* WRuCoAl in No. 47: DFT-PBEsol orbital part of the moment on the most strongly magnetic element 0.113 μ_B, ν_VRH 0.330, v_L (polycrystal) 5.754 km s⁻¹, isotropic aggregate V_S 2.901 km s⁻¹, Debye temperature from elastic wave velocities 408.1 K
* C4H4Cl2HgN2O in No. 14, at 1.5 GPa: HSE06+D3 calculated lowest direct band-gap energy E_dir 4.294 eV